Cu3ZnGa2 [P4/mmm] by DFT (PBEsol) -> V/N 12.9 A^3/atom